Calculated properties

NiPtCoRu [Pmmm] (at the lattice parameters of FeCoPtNi) was studied in WC, where its density of states within about 0.2 eV of the Fermi level equals 1.551 states/eV per atom, its spin polarisation near the Fermi level equals -12.45 % and its largest spin moment on one atom equals 1.143 μB.
Within PBE, Mn2SSe [R-3m] (ISPIN = 1) is found to have a density of states within about 0.4 eV of the Fermi level of 1.272 states/eV per atom and an energy relative to the ferromagnetic start of 661.3 meV per Mn atom.
Within PBEsol, MnNF [Pmn21] is found to have a formation energy of -1.01 eV/atom.
ZrPCl [P-4m2] (at 0.5 GPa) was studied in LDA, where its hole mass (harmonic mean over directions) equals 0.933 m_e.